Calculated properties

According to HSE06 hybrid DFT, Pb₄SeTe₃ (R3̄m) has a theoretical widest gap near the Fermi level of 0.931 eV and a theoretical gap between filled and empty levels of 0.931 eV.

According to DD-RSH-CAM, chalcopyrite ZnSiP2 (I-42d) has a theoretical widest gap near the Fermi level of 1.961 eV and a theoretical gap between filled and empty levels of 1.961 eV. In the lab, it shows a band gap of 2.08 eV (300 K, pseudodirect, reflectance spectra).

According to SCAN0, Pb_{Ca} (q = 0) in Sr₂CaPbS₄ (P2/m) (periodic cell with 32 atoms) has a theoretical widest gap near the Fermi level of 4.052 eV and a theoretical gap between filled and empty levels of 4.052 eV.

At the HISS level, O substituting for N (site 2 of 3) in Mg3CrN4 (Pmn21) (1 in 16) shows a theoretical widest gap near the Fermi level of 2.820 eV, a theoretical gap between filled and empty levels of 2.820 eV, a net spin moment of the cell of 1 μB and a largest spin moment on one atom of 0.900 μB.